When GaBNAs (space group Pmc21) is calculated with DFT-PBEsol, the bulk modulus is 141 GPa.